DFT results

When trigonal HfZr₂CN₂ [#156] is calculated with GGA-PBEsol (remark: without LO-TO splitting), the highest Γ-point phonon frequency is 608 1/cm.

We ran PBE0 on marcasite FeS₂ (under 15 GPa) and found that its calculated lowest direct bandgap is 3.467 eV.

We ran TPSS on L12 TaCo₃ and found that its density of states within about 0.2 eV of the Fermi energy is 0.881 states/eV per atom and its mean Fermi velocity ⟨vF⟩ is 2.671 10⁵ m/s.

We ran GGA-PBEsol on tetragonal Ti₂NbCN₂ [#107] and found that its C33 is 611.0 GPa, its C44 is 162.1 GPa, its isotropic Poisson ratio (VRH) is 0.226, its polycrystalline longitudinal sound velocity is 9.405 km/s, its isotropic aggregate VS is 5.599 km/s and its Debye temperature ΘD from the average sound velocity is 858.4 K.